Si₂N₂O glass, reaction Si-N + HF → Si-F + H-N of one molecule with one Si-N bond, at one 1.75 Å bond picked for a low transition state, with the attacked Si bonded to 4 N, and the leaving N to 3 Si at angles of 115° and 154° to the bond by r2SCAN+rVV10 (remark: a learned potential made the glass) -> computed gap of the cell at Γ (before the molecule comes) 4.11 eV, computed gap of the cell at Γ (with the molecule beside it, before it reacts) 4.26 eV
SiO₂ glass, reaction Si-O + HBr → Si-Br + H-O of one molecule with one Si-O bond, at one 1.6 Å bond picked as typical, with the attacked Si bonded to 4 O, and the leaving O to 2 Si at an angle of 165° to the bond by PBE0-D3(BJ) on r2SCAN+rVV10 geometries (remark: a learned potential made the glass; the attacked bond doesn't fully break) -> computed gap of the cell at Γ (at the transition state) 5.67 eV, computed gap of the cell at Γ (in the product) 6.27 eV
amorphous SiC:H with a hydrogen content of 42 at.% (simulation cell Si₄₀C₄₄H₆₀), reaction Si-CH3 + HF → Si-F + CH4 of one molecule with one Si-CH3 bond, at one 1.89 Å bond picked for a low product, with the attacked Si bonded to 4 C, and the leaving C to 3 H and 1 Si at angles of 104°, 109° and 122° to the bond by PBE0-D3(BJ) on r2SCAN+rVV10 geometries (remark: the glass is a bond-switching model) -> computed gap of the cell at Γ (before the molecule comes) 4.32 eV, computed gap of the cell at Γ (with the molecule beside it, before it reacts) 4.32 eV, computed gap of the cell at Γ (at the transition state) 4.27 eV, computed gap of the cell at Γ (in the product) 4.32 eV
borophosphosilicate glass (BPSG) with 3 B and 2 P atoms per 14 Si atoms (Si₂₈B₆P₄O₇₅ cell), reaction Si-O + H2O → Si-OH + H-O of one molecule with one Si-O bond, at one 1.65 Å bond picked for a low product, with the attacked Si bonded to 4 O, and the leaving O to 1 P and 1 Si at an angle of 137° to the bond by PBE0-D3(BJ) on r2SCAN+rVV10 geometries (remark: the glass is a bond-switching model) -> computed gap of the cell at Γ (before the molecule comes) 7.73 eV, computed gap of the cell at Γ (with the molecule beside it, before it reacts) 7.76 eV, computed gap of the cell at Γ (at the transition state) 6.99 eV, computed gap of the cell at Γ (in the product) 7.48 eV
Si₃N₄ glass, reaction Si-N + HF → Si-F + H-N of one molecule with one Si-N bond, at one 1.63 Å bond picked for a low transition state, with the attacked Si bonded to 4 N, and the leaving N to 2 Si at an angle of 113° to the bond by r2SCAN+rVV10 (remark: a learned potential made the glass) -> computed gap of the cell at Γ (before the molecule comes) 3.24 eV
AlN glass, reaction Al-N + H2 → Al-H + H-N of one molecule with one Al-N bond, at one 2.04 Å bond picked for a low transition state, with the attacked Al bonded to 4 N, and the leaving N to 4 Al at angles of 87°, 114° and 116° to the bond by PBE0-D3(BJ) on r2SCAN+rVV10 geometries (remark: a learned potential made the glass) -> computed gap of the cell at Γ (before the molecule comes) 4.21 eV, computed gap of the cell at Γ (with the molecule beside it, before it reacts) 4.31 eV, computed gap of the cell at Γ (at the transition state) 4.35 eV, computed gap of the cell at Γ (in the product) 4.39 eV
SnO₂ glass, reaction Sn-O + HF → Sn-F + H-O of one molecule with one Sn-O bond, at one 1.97 Å bond picked for a low product, with the attacked Sn bonded to 5 O, and the leaving O to 2 Sn at an angle of 142° to the bond by r2SCAN+rVV10 (remark: a learned potential made the glass; the molecule splits at another bond first; the attacked bond doesn't fully break) -> computed gap of the cell at Γ (in the product) 1.34 eV
Al₂O₃ glass, reaction Al-O + HF → Al-F + H-O of one molecule with one Al-O bond, at one 1.91 Å bond picked as typical, with the attacked Al bonded to 5 O, and the leaving O to 4 Al at angles of 91°, 92° and 156° to the bond by r2SCAN+rVV10 (remark: a learned potential made the glass; the molecule splits at another bond first; the attacked bond doesn't fully break) -> computed gap of the cell at Γ (in the product) 4.53 eV
hydrogenated amorphous silicon carbonitride (SiCN:H) with 39% H (modelled as Si36N22C28H54), reaction Si-CH3 + H2 → Si-H + CH4 of one molecule with one Si-CH3 bond, at one 1.87 Å bond picked as typical, with the attacked Si bonded to 2 N and 2 C, and the leaving C to 3 H and 1 Si at angles of 107°, 111° and 115° to the bond by PBE0-D3(BJ) on r2SCAN+rVV10 geometries (remark: the glass is a bond-switching model) -> computed gap of the cell at Γ (before the molecule comes) 5.41 eV, computed gap of the cell at Γ (with the molecule beside it, before it reacts) 5.41 eV, computed gap of the cell at Γ (at the transition state) 5.37 eV, computed gap of the cell at Γ (in the product) 5.41 eV
a-SiBCN (8 at.% H, Si₂₈B₂₄N₅₄C₈H₁₀ supercell), reaction B-N + HF → B-F + H-N of one molecule with one B-N bond, at one 1.46 Å bond picked as typical, with the attacked B bonded to 3 N, and the leaving N to 1 B and 2 Si at angles of 81° and 83° to the bond by PBE0-D3(BJ) on r2SCAN+rVV10 geometries (remark: the glass is a bond-switching model; this glass's gap and easiest reactions may be those of defects; the highest of 2 saddles; a higher saddle may lie on the way) -> computed gap of the cell at Γ (at the transition state) 4.11 eV
LaAlO₃ glass, reaction La-O + HF → La-F + H-O of one molecule with one La-O bond, at one 2.59 Å bond picked as typical, with the attacked La bonded to 7 O, and the leaving O to 1 Al and 3 La at angles of 92°, 99° and 102° to the bond by r2SCAN+rVV10 (remark: a learned potential made the glass; the molecule falls apart with no barrier) -> computed gap of the cell at Γ (in the product) 4.19 eV
H-free amorphous silicon oxycarbide with 9 at.% C (Si₄₂C₁₀O₆₄ model), reaction Si-O + NH3 → Si-NH2 + H-O of one molecule with one Si-O bond, at one 1.61 Å bond picked as typical, with the attacked Si bonded to 4 O, and the leaving O to 2 Si at an angle of 129° to the bond by r2SCAN+rVV10 (remark: the glass is a bond-switching model; the attacked bond doesn't fully break) -> computed gap of the cell at Γ (at the transition state) 5.14 eV, computed gap of the cell at Γ (in the product) 4.43 eV
OSG network (SiCOH) of composition Si₂₂C₂₂O₃₃H₆₆ with as many CH3 groups as silicon atoms, reaction Si-O + HF → Si-F + H-O of one molecule with one Si-O bond, at one 1.63 Å bond picked as typical, with the attacked Si bonded to 3 O and 1 C, and the leaving O to 2 Si at an angle of 148° to the bond by PBE0-D3(BJ) on r2SCAN+rVV10 geometries (remark: the glass is a bond-switching model) -> computed gap of the cell at Γ (before the molecule comes) 7.66 eV, computed gap of the cell at Γ (with the molecule beside it, before it reacts) 7.68 eV, computed gap of the cell at Γ (in the product) 7.68 eV
ZrSiO₄ glass, reaction Zr-O + H2O → Zr-OH + H-O of one molecule with one Zr-O bond, at one 2.09 Å bond picked for a low transition state, with the attacked Zr bonded to 5 O, and the leaving O to 3 Zr at angles of 98° and 149° to the bond by PBE0-D3(BJ) on r2SCAN+rVV10 geometries (remark: a learned potential made the glass) -> computed gap of the cell at Γ (before the molecule comes) 6.17 eV, computed gap of the cell at Γ (with the molecule beside it, before it reacts) 6.20 eV
amorphous SiCN:H with a hydrogen content of 21 at.% (simulation cell Si₄₆N₃₂C₂₆H₂₈), reaction Si-N + HF → Si-F + H-N of one molecule with one Si-N bond, at one 1.81 Å bond picked for a low transition state, with the attacked Si bonded to 2 N and 2 C, and the leaving N to 3 Si at angles of 95° and 130° to the bond by PBE0-D3(BJ) on r2SCAN+rVV10 geometries (remark: the glass is a bond-switching model; this glass's gap and easiest reactions may be those of defects; the highest of 2 saddles) -> computed gap of the cell at Γ (at the transition state) 4.66 eV
La₂Si₂O₇ glass, reaction Si-O + H2O → Si-OH + H-O of one molecule with one Si-O bond, at one 1.61 Å bond picked for a low transition state, with the attacked Si bonded to 4 O, and the leaving O to 1 Si and 2 La at angles of 115° and 144° to the bond by r2SCAN+rVV10 (remark: a learned potential made the glass) -> computed gap of the cell at Γ (before the molecule comes) 4.59 eV, computed gap of the cell at Γ (with the molecule beside it, before it reacts) 4.58 eV
HfO₂ glass, reaction Hf-O + HBr → Hf-Br + H-O of one molecule with one Hf-O bond, at one 2.08 Å bond picked for a low product, with the attacked Hf bonded to 6 O, and the leaving O to 3 Hf at angles of 111° and 139° to the bond by PBE0-D3(BJ) on r2SCAN+rVV10 geometries (remark: a learned potential made the glass; the molecule falls apart with no barrier) -> computed gap of the cell at Γ (in the product) 6.25 eV
TiO₂ glass, reaction Ti-O + H2O → Ti-OH + H-O of one molecule with one Ti-O bond, at one 2.02 Å bond picked as typical, with the attacked Ti bonded to 6 O, and the leaving O to 3 Ti at angles of 101° and 138° to the bond by PBE0-D3(BJ) on r2SCAN+rVV10 geometries (remark: a learned potential made the glass) -> computed gap of the cell at Γ (before the molecule comes) 4.96 eV, computed gap of the cell at Γ (with the molecule beside it, before it reacts) 4.83 eV
a-Si:H with 10 at.% H (H₁₂Si₁₀₈ model), reaction Si-Si + H2O → Si-OH + H-Si of one molecule with one Si-Si bond, at one 2.34 Å bond picked as typical, with the attacked Si bonded to 4 Si, and the leaving Si to 4 Si at angles of 106°, 106° and 109° to the bond by PBE0-D3(BJ) on r2SCAN+rVV10 geometries (remark: a learned potential made the glass) -> computed gap of the cell at Γ (before the molecule comes) 2.33 eV, computed gap of the cell at Γ (with the molecule beside it, before it reacts) 2.32 eV, computed gap of the cell at Γ (in the product) 2.18 eV
amorphous Ga2O3, reaction Ga-O + H2O → Ga-OH + H-O of one molecule with one Ga-O bond, at one 1.84 Å bond picked as typical, with the attacked Ga bonded to 4 O, and the leaving O to 3 Ga at angles of 114° and 114° to the bond by PBE0-D3(BJ) on r2SCAN+rVV10 geometries (remark: a learned potential made the glass; the attacked bond doesn't fully break) -> computed gap of the cell at Γ (at the transition state) 4.46 eV, computed gap of the cell at Γ (in the product) 4.48 eV
borosilicate glass with an atomic ratio B:Si = 4:15 (modeled as Si₃₀B₈O₇₂), reaction B-O + H2O → B-OH + H-O of one molecule with one B-O bond, at one 1.37 Å bond picked for a low product, with the attacked B bonded to 3 O, and the leaving O to 2 B at an angle of 130° to the bond by PBE0-D3(BJ) on r2SCAN+rVV10 geometries (remark: the glass is a bond-switching model) -> computed gap of the cell at Γ (before the molecule comes) 8.28 eV, computed gap of the cell at Γ (with the molecule beside it, before it reacts) 7.65 eV, computed gap of the cell at Γ (at the transition state) 8.10 eV, computed gap of the cell at Γ (in the product) 8.37 eV
CaMgSi₂O₆ glass, reaction Si-O + H2O → Si-OH + H-O of one molecule with one Si-O bond, at one 1.68 Å bond picked as typical, with the attacked Si bonded to 4 O, and the leaving O to 2 Si and 1 Ca at angles of 89° and 124° to the bond by r2SCAN+rVV10 (remark: a learned potential made the glass) -> computed gap of the cell at Γ (before the molecule comes) 4.63 eV, computed gap of the cell at Γ (with the molecule beside it, before it reacts) 4.66 eV, computed gap of the cell at Γ (at the transition state) 4.53 eV, computed gap of the cell at Γ (in the product) 4.58 eV
MgSiO₃ glass, reaction Mg-O + HF → Mg-F + H-O of one molecule with one Mg-O bond, at one 1.86 Å bond picked for a low transition state, with the attacked Mg bonded to 5 O, and the leaving O to 1 Si and 1 Mg at an angle of 148° to the bond by PBE0-D3(BJ) on r2SCAN+rVV10 geometries (remark: a learned potential made the glass) -> computed gap of the cell at Γ (before the molecule comes) 6.43 eV
InGaZnO₄ glass, reaction In-O + H2O → In-OH + H-O of one molecule with one In-O bond, at one 2.12 Å bond picked for a low transition state, with the attacked In bonded to 6 O, and the leaving O to 1 Zn and 2 In at angles of 116° and 138° to the bond by r2SCAN+rVV10 (remark: a learned potential made the glass) -> computed gap of the cell at Γ (before the molecule comes) 1.32 eV, computed gap of the cell at Γ (with the molecule beside it, before it reacts) 1.52 eV
Hf₂Si₂O₅N₂ glass, reaction Hf-N + HF → Hf-F + H-N of one molecule with one Hf-N bond, at one 2 Å bond picked as typical, with the attacked Hf bonded to 5 O and 1 N, and the leaving N to 2 Si and 1 Hf at angles of 100° and 139° to the bond by PBE0-D3(BJ) on r2SCAN+rVV10 geometries (remark: a learned potential made the glass) -> computed gap of the cell at Γ (before the molecule comes) 5.32 eV
organosilica glass (SiCOH) with Si:CH3 = 3:2 (model composition Si₂₇C₁₈O₄₅H₅₄), reaction Si-CH3 + HCl → Si-Cl + CH4 of one molecule with one Si-CH3 bond, at one 1.84 Å bond picked for a low transition state, with the attacked Si bonded to 3 O and 1 C, and the leaving C to 3 H and 1 Si at angles of 109°, 112° and 112° to the bond by r2SCAN+rVV10 (remark: the glass is a bond-switching model) -> computed gap of the cell at Γ (before the molecule comes) 6.23 eV, computed gap of the cell at Γ (with the molecule beside it, before it reacts) 6.30 eV, computed gap of the cell at Γ (at the transition state) 4.72 eV, computed gap of the cell at Γ (in the product) 6.26 eV
amorphous GeS2, reaction S-S + HF → S-F + H-S of one molecule with one S-S bond, at one 2.02 Å bond picked for a low product and as typical, with the attacked S bonded to 1 S and 1 Ge, and the leaving S to 1 S and 1 Ge at an angle of 105° to the bond by PBE0-D3(BJ) on r2SCAN+rVV10 geometries (remark: a learned potential made the glass) -> computed gap of the cell at Γ (before the molecule comes) 3.00 eV, computed gap of the cell at Γ (with the molecule beside it, before it reacts) 2.98 eV, computed gap of the cell at Γ (at the transition state) 2.98 eV, computed gap of the cell at Γ (in the product) 3.02 eV
hydrogenated amorphous silicon nitride (SiN:H) with 20% H (modelled as Si44N62H26), reaction Si-N + NH3 → Si-NH2 + H-N of one molecule with one Si-N bond, at one 1.75 Å bond picked as typical, with the attacked Si bonded to 4 N, and the leaving N to 3 Si at angles of 116° and 125° to the bond by PBE0-D3(BJ) on r2SCAN+rVV10 geometries (remark: the glass is a bond-switching model; the attacked bond doesn't fully break) -> computed gap of the cell at Γ (at the transition state) 6.04 eV, computed gap of the cell at Γ (in the product) 5.88 eV
phosphosilicate glass with one P to eight Si (modelled as Si32P4O74), reaction Si-O + NH3 → Si-NH2 + H-O of one molecule with one Si-O bond, at one 1.61 Å bond picked as typical, with the attacked Si bonded to 4 O, and the leaving O to 2 Si at an angle of 156° to the bond by PBE0-D3(BJ) on r2SCAN+rVV10 geometries (remark: the glass is a bond-switching model; the attacked bond doesn't fully break; a higher saddle may lie on the way) -> computed gap of the cell at Γ (at the transition state) 7.19 eV
carbon-doped oxide (SiCOH) with one CH3 for every three Si (amorphous Si₃₀C₁₀O₅₅H₃₀ model), reaction Si-O + HCl → Si-Cl + H-O of one molecule with one Si-O bond, at one 1.63 Å bond picked for a low product, with the attacked Si bonded to 3 O and 1 C, and the leaving O to 2 Si at an angle of 151° to the bond by PBE0-D3(BJ) on r2SCAN+rVV10 geometries (remark: the glass is a bond-switching model) -> computed gap of the cell at Γ (before the molecule comes) 8.00 eV, computed gap of the cell at Γ (with the molecule beside it, before it reacts) 7.85 eV, computed gap of the cell at Γ (at the transition state) 7.04 eV, computed gap of the cell at Γ (in the product) 7.97 eV
organosilicate glass (SiCOH) with CH2 as a quarter of its bridges (modelled as Si32C16O48H32), reaction Si-C + HCl → Si-Cl + H-C of one molecule with one Si-C bond, at one 1.87 Å bond picked for a low transition state, with the attacked Si bonded to 2 O and 2 C, and the leaving C to 2 H and 2 Si at angles of 108°, 108° and 120° to the bond by PBE0-D3(BJ) on r2SCAN+rVV10 geometries (remark: the glass is a bond-switching model) -> computed gap of the cell at Γ (before the molecule comes) 7.01 eV, computed gap of the cell at Γ (with the molecule beside it, before it reacts) 7.07 eV, computed gap of the cell at Γ (at the transition state) 5.37 eV, computed gap of the cell at Γ (in the product) 7.12 eV
Zn₂SiO₄ glass, reaction Zn-O + H2O → Zn-OH + H-O of one molecule with one Zn-O bond, at one 1.88 Å bond picked for a low transition state, with the attacked Zn bonded to 5 O, and the leaving O to 1 Si and 1 Zn at an angle of 145° to the bond by PBE0-D3(BJ) on r2SCAN+rVV10 geometries (remark: a learned potential made the glass; the molecule falls apart with no barrier) -> computed gap of the cell at Γ (in the product) 4.76 eV